DFT results

compound	symmetry	method	energy of formation [eV/atom]
YIrGa2	Cmcm	r2SCAN	-0.83
KNaIn2Br8	I-4m2	r²SCAN+rVV10	-1.23